Computed values

According to DFT (r2SCAN), Cu2MgSiS4 in I-42m has a longitudinal piezoelectric e constant maximised over direction of 0.26 C/m2, a maximum longitudinal piezoelectric strain constant of 2.9 pC/N, a highest piezoelectric d constant for shear deformation of 7.1 pC/N, a magnitude of d_h of 0.0 pC/N, a largest longitudinal piezoelectric voltage constant of 39.9 mV m/N and a (k_t²)_max of 0.7 %. According to r2SCAN with spin–orbit coupling, electrons in orthorhombic H3 K1 Mg1 N2 in Pnma has a thermoelectric power (TEP) at 900 K with doping of 1e+18 per cubic centimetre of -528 μV K⁻¹, a thermoelectric power (TEP) at 900 K with doping of 1e+19 per cubic centimetre of -332 μV K⁻¹ and a thermoelectric power (TEP) at 900 K with doping of 1e+20 per cubic centimetre of -152 μV K⁻¹. At the r2SCAN+rVV10 level, triclinic F3 O1 Sb1 in P-1 (at a temperature of 300 K) shows a frequency below which phonons contribute 50% of κ_L of 31 cm⁻¹ and a frequency below which phonons contribute 90% of κ_L of 187 cm⁻¹. At the HSE06 with spin–orbit coupling level, holes in orthorhombic zirconium selenide ZrSe5 in Cmcm shows a thermoelectric power (TEP) at 900 K with doping of 1e+18 per cubic centimetre of -15 μV K⁻¹, a thermoelectric power (TEP) at 900 K with doping of 1e+19 per cubic centimetre of 45 μV K⁻¹ and a thermoelectric power (TEP) at 900 K with doping of 1e+20 per cubic centimetre of 122 μV K⁻¹. At the r2SCAN+rVV10 level, La2Bi in I4/mmm shows a per cent change in a-axis length for a unit-cell volume change of 1 per cent of 0.40 and a linear strain along c (%) per 1% increase in volume of 0.19. At the r2SCAN with spin–orbit coupling level, electrons in triclinic C6H12O14P2Zn in P-1 shows a thermoelectric power (TEP) at 600 K with doping of 1e+18 per cubic centimetre of -729 μV K⁻¹, a thermoelectric power (TEP) at 600 K with doping of 1e+19 per cubic centimetre of -531 μV K⁻¹, a thermoelectric power (TEP) at 600 K with doping of 1e+20 per cubic centimetre of -332 μV K⁻¹ and a thermoelectric power (TEP) at 600 K with doping of 1e+21 per cubic centimetre of -125 μV K⁻¹. According to r2SCAN+U, orthorhombic copper nickel oxide CuNi3O4 in Cmmm (at a temperature of 600 K) has a median mean free path of heat-carrying phonons of 28 nm, a median group velocity of heat-carrying phonons of 3.3 km s⁻¹ and a median lifetime of heat-carrying phonons of 6.6 ps. According to DFT (r2SCAN), YAgHfS4 in Imma has a total (electronic + ionic) dielectric constant of 18. At the DFT (r2SCAN) level, trigonal O6 Sr1 Te1 Ti1 in P312 (remark: without LO-TO splitting) shows a top zone-centre optical mode of 696 cm⁻¹. According to DFT (r2SCAN), Li2TaNbO4 in P-6m2 (at 600 K) has a v_median of heat carriers along the axis of smallest κ of 3.0 km s⁻¹ and a median heat-carrier lifetime in the least thermally conductive direction of 14 ps. According to DFT (r2SCAN), tetragonal lanthanum platinum oxide La2Pt2O5 in P42/m (at a temperature of 600 K) has a 50% quantile of the κ_L-weighted phonon frequency distribution for a 100 nm grain size of 68 cm⁻¹ and a 90% quantile of the κ_L-weighted phonon frequency distribution for a 100 nm grain size of 165 cm⁻¹. At the DFT (r2SCAN) level, hexagonal lutetium scandium oxide LuScO3 in P63cm shows a √⟨u²⟩ per Cartesian component for Lu at 0 K of 0.030 Å, a √⟨u²⟩ per Cartesian component for Sc at 0 K of 0.039 Å and a √⟨u²⟩ per Cartesian component for O at 0 K of 0.054 Å. At the hybrid DFT (HSE06) level, the O 1s core level of monoclinic tin niobium oxide SnNb2O6 in C2/c shows an E_B measured from E_VBM of 528.17 eV. At the DFT (r2SCAN) level, trigonal C1 N2 O2 Yb2 in P-3m1 (at a temperature of 600 K) shows a phononic part of the thermal conductivity of 3.7 W/m-K, an isotopically pure lattice thermal conductivity of 3.7 W/m-K, a lattice thermal conductivity κ_L for 100 nm grains of 3.2 W/m-K, a phonon thermal diffusivity of 1.3 mm²/s, a C_V per unit volume of 2.76 MJ/(m³ K) and a heat-capacity-weighted anharmonic phonon linewidth as a percentage of frequency of 5.8. At the DFT (r2SCAN) level, B2 LaMg in Pm-3m shows an energy of the highest-frequency phonon mode of 25 meV. At the r2SCAN+rVV10 level, tetragonal As2 Ba1 Ge2 in P42mc shows a √⟨u²⟩ per Cartesian component for Ba at 0 K of 0.044 Å, a √⟨u²⟩ per Cartesian component for Ge at 0 K of 0.042 Å and a √⟨u²⟩ per Cartesian component for As at 0 K of 0.044 Å.